First-principles data

crystal  symmetry  case  functional  remark  result
NiCuAl  Cmcm  (001) surface, 9.5 Å film  r2SCAN  -  surface energy 2.05 J m⁻²
MgIrRhAl  No. 216  (110) facet, 8.5-Å-thick slab  optB88-vdW  -  work function φ 4.74 eV
Mg$_2$Tl  No. 189  (10-10) facet, 7.0-Å-thick slab  rVV10+SOC  -  calculated band gap E$_g$ 0.00 eV
LaBiO$_4$  -  (001) surface slab, with a thickness of about 10 Å, orientation given in the ordered crystal's own axes  HLE16  -  calculated min. direct gap 0.856 eV
MgPt3O8  R-3m  neutral Pt-on-Mg antisite, 48-atom cell, from the pure elements  r2SCAN+D3(BJ)-ATM  -  defect formation enthalpy ΔH$_f$ 3.37 eV
TaSeTe  No. 156  ultrathin sheet, layer count 4  r2SCAN+D3(BJ)  doubtful  work function φ 4.82 eV
TiMoAlN  No. 164  neutral titanium-on-molybdenum antisite defect ($\mathrm{Ti_{Mo}}$), 32-atom supercell, referenced to the pure elements  LDA  doubtful: it includes the strain energy of another functional's geometry  defect formation enthalpy ΔH$_f$ -2.50 eV
Cd4ZnSe2S3  P1  -  r2SCAN  -  calculated band gap E$_g$ 1.42 eV
SrLaAuSTe$_2$  No. 63  potassium-on-strontium substitution ($\mathrm{K_{Sr}}$), 1-in-6 replacement  r2SCAN  doubtful: the cells may differ in a second way, such as a distortion that only some of them made, so their differences needn't come from the stated change  cell parameter a 4.523 angstrom; lattice constant b 14.73 angstrom; lattice parameter c 10.89 angstrom; mean dopant–neighbour distance over the 9 closest atoms 3.518 angstrom; per-atom volume change ΔV/V$_0$ 2.748 %
RhAg$_2$F$_8$  No. 12  -  PBEsol  -  polycrystalline longitudinal elastic wave velocity v$_l$ 3.153 km/s; shear sound speed (polycrystalline) 1.441 km/s; θ$_D$ from the mean sound velocity 199.6 K
La$_2$Au$_4$Al$_3$Si  No. 115  platinum-on-gold substitution ($\mathrm{Pt_{Au}}$) (site 1 of 3), 1-in-16 replacement  r2SCAN  -  cell parameter a 4.430 angstrom; lattice parameter c 10.39 angstrom; mean dopant–neighbour distance over the 4 closest atoms 2.533 angstrom; per-atom volume change ΔV/V$_0$ -0.390 %
HfIrCoAl  No. 216  -  r2SCAN  -  density of states within about 0.2 eV of the Fermi energy 0.245 states/eV per atom; mean Fermi velocity ⟨v$_F$⟩ 5.292 10⁵ m/s; DOS spin polarization near E$_F$ 99.94 %; max. atomic spin moment m$_s$ 1.260 μ_B